| Compound | System | Functional | Remark | Molecular adsorption energy (negative if bound) [eV] |
|---|---|---|---|---|
| chlorinated ($\bar{1}$11) face of monoclinic-phase HfO$_{2}$ with 2.3 singly coordinated and 6.9 bridging Cl ligands per nm² | MoO2Cl2 adsorbed, cell footprint 1.31 nm² | rev-vdW-DF2//r2SCAN+rVV10 | not checked against measurements; includes the strain of a crowded layer | -0.38 |
| alpha-cristobalite SiO$_{2}$(101) with 4.9 surface NH$_{2}$ sites/nm² | bis(cyclopentadienyl)ruthenium adsorbed, cell footprint 1.63 nm² | ωB97M-V//r2SCAN+rVV10 | not checked against measurements; the slab has a lower form; the surface is metastable, as it has a lower form | -0.86 |
| bare Cu(111) | H2O adsorbed on a full inhibitor layer of CF3COOH (bound by CF3COOH → C2O2F3* + ½ H2; 6.1 per nm²), 1.48 nm² cell | RPBE//r2SCAN+rVV10 | r2SCAN+rVV10 missed its lab check on layers' densities and losses; includes a rearrangement of the surface | 0.26 |
| clean TiN(100) | tricarbonyl(cycloheptatriene)molybdenum adsorbed on a full inhibitor layer of 3-hexyne (bound by hexyne → C6H9* + ½ H2; 2.8 per nm²), cell footprint 1.78 nm² | optB88-vdW//r2SCAN+rVV10 | not checked against measurements | -0.79 |
| a-Al$_{2}$O$_{3}$ with a surface OH coverage of 7.2 per nm² | MoCl5 adsorbed on a full inhibitor layer of 2,2,6,6-tetramethyl-3,5-heptanedione (enol) (bound by Hthd + OH* → C11H19O2* + H2O; 1.8 per nm²), less one molecule per cell,, cell footprint 1.11 nm² | r2SCAN+rVV10 | not checked against measurements; energies may be too low, as the slab itself rearranged; one patch of a glass that a learned potential made; the slab has a lower form | -2.13 |
| clean Ru(0001) | bis(ethylcyclopentadienyl)ruthenium adsorbed on a full inhibitor layer of (dimethylamino)dimethyl(octyl)silane (bound by SiMe2(nOct)(NMe2) → SiC12H28N* + ½ H2; 1.9 per nm²), less one molecule per cell,, cell footprint 1.57 nm² | optB88-vdW//r2SCAN+rVV10 | not checked against measurements; the reference layer relaxed to a lower form | -1.28 |
| clean W(110) | MoCl5 adsorbed on a full inhibitor layer of (3-aminopropyl)triethoxysilane (bound by APTES → SiC7H18NO2* + C2H5O*; 1.3 per nm²), cell footprint 1.48 nm² | rev-vdW-DF2//r2SCAN+rVV10 | not checked against measurements; the adsorbed precursor is ionized, so this holds only at about one per cell; the reference layer relaxed to a lower form | -2.22 |
| NH$_{2}$/NH-terminated amorphous Si$_{3}$N$_{4}$ (4.3 NH$_{2}$/nm², 4.3 NH/nm²) | tetrakis(dimethylamido)hafnium adsorbed on a full inhibitor layer of 1,2-ethanedithiol (bound by ethanedithiol + NH2* → C2H5S2* + NH3; 3.4 per nm²), cell footprint 1.16 nm² | ωB97M-V//r2SCAN+rVV10 | not checked against measurements; one patch of a glass that a learned potential made; the reference layer relaxed to a lower form; the slab has a lower form | -0.91 |